* 3R-niobium(IV) selenide (space group R3m), -1.5% strain along [11-20], no Poisson relaxation: HSE12s N(E) within ~0.2 eV of E_F 0.750 states/eV per atom, mean Fermi speed 2.840 10⁵ m/s
* Ta4Au (space group I4/m): DFT (PBEsol) N(E) within ~0.2 eV of E_F 0.854 states/eV per atom
* YZn3Ru2 (space group Cmmm): DFT-LDA N(E) within ~0.2 eV of E_F 0.692 states/eV per atom
* AgHfSb (space group P4/nmm): r2SCAN meta-GGA N(E) within ~0.2 eV of E_F 0.545 states/eV per atom
* LaAuAl (space group P-62m): MN12-L N(E) within ~0.2 eV of E_F 0.446 states/eV per atom
* CuAg3 (space group P-6m2): rSCAN N(E) within ~0.2 eV of E_F 0.279 states/eV per atom
* B19 TiPt (space group Pmma): HSE06 hybrid DFT N(E) within ~0.2 eV of E_F 0.660 states/eV per atom, mean Fermi speed 4.505 10⁵ m/s
* Pt2CuAl (space group Pmmm): HSE06 hybrid DFT N(E) within ~0.2 eV of E_F 0.174 states/eV per atom, mean Fermi speed 11.16 10⁵ m/s
* MgYSn2 (space group P4/mmm): r²SCAN-L N(E) within ~0.2 eV of E_F 0.464 states/eV per atom, mean Fermi speed 6.988 10⁵ m/s
* BaLiSn (space group P63/mmc): LDA (VWN) N(E) within ~0.2 eV of E_F 1.145 states/eV per atom
* Ta2V2C3 (space group R3m), fixed Ta2Nb2C3 cell: DFT (PBEsol) N(E) within ~0.2 eV of E_F 0.603 states/eV per atom
* AuAs (space group Cmcm), fixed AuSb cell: r2SCAN meta-GGA N(E) within ~0.2 eV of E_F 0.445 states/eV per atom, mean Fermi speed 5.850 10⁵ m/s, free-carrier plasma energy averaged over all directions 4.580 eV, direction-averaged ρλ 18.43 10⁻¹⁶ Ω m²
* ScNi4Ga (space group F-43m): N12 N(E) within ~0.2 eV of E_F 0.695 states/eV per atom
* YHfIr2Al (space group I-4m2): AM05 N(E) within ~0.2 eV of E_F 0.674 states/eV per atom
* CuAgHgSnSe2Te2 (space group C2), -0.8% equibiaxial strain in (010): r2SCAN meta-GGA N(E) within ~0.2 eV of E_F 0.080 states/eV per atom, energy relative to the unstrained structure 0.523 meV atom⁻¹, mean in-plane normal stress in the tension-positive convention -0.368 GPa
* BaRuRhP2 (space group I-4m2): TPSS N(E) within ~0.2 eV of E_F 0.391 states/eV per atom